cubic BSb, neutral copper interstitial, 32-site supercell, μ_B at the B-rich limit by PBE+D3(BJ) (remark: doubtful: it includes the strain energy of another functional's geometry) => E<sub>form</sub> 3.06 eV
InGaSSe (R3m) by PBE+D3(BJ) => bulk modulus 30 GPa